{"compound": "Cd₂As₃I", "space_group": "#15", "system": "+2% isotropic strain within the (010) plane", "method": "GLLB-SC", "calculated smallest direct gap [eV]": 1.693}
{"compound": "HP1-SiS₂", "space_group": "#14", "system": "uniaxial strain ∥ [001]: -3.6%", "method": "PBEsol0", "calculated smallest direct gap [eV]": 5.149}
{"compound": "ordered Rb₀.₅K₀.₅ClF₆", "space_group": "#148", "system": "+1% isotropic strain within the (11-20) plane", "method": "HSE06", "calculated smallest direct gap [eV]": 4.667}
{"compound": "HfGe₂SSe₅", "space_group": "#8", "method": "HSE06+D3", "calculated smallest direct gap [eV]": 0.967}
{"compound": "BaSr₂Ca₃O₆", "space_group": "#5", "method": "r2SCAN+rVV10", "calculated smallest direct gap [eV]": 3.111}
{"compound": "Hf₂Pd₂GaBi", "space_group": "#115", "method": "GW (G₀W₀@HSE06)", "calculated smallest direct gap [eV]": 0.561}
{"compound": "Al₂B₂P₃As", "space_group": "#156", "method": "HSE06", "calculated smallest direct gap [eV]": 0.995, "shear modulus (Hill average) [GPa]": 69.64, "Young's modulus (Hill average) [GPa]": 172.0, "elastic constant C11 [GPa]": 202.6, "elastic constant C12 [GPa]": 47.42, "elastic constant C13 [GPa]": 44.91}
{"compound": "IBr₃", "space_group": "#2", "method": "r2SCANh", "calculated smallest direct gap [eV]": 2.199}